DFT results

Crystal  Symmetry  Functional  V/N [A^3/atom]
ordered Li2MgSi0.5Ge0.5O4  Pm  vdW-DF  11.3